Task: estimate the HSE06@PBE result for AlBN2 (space group P-4m2) (+3% biaxial strain parallel to (001)).
Answer: theoretical band gap 4.21 eV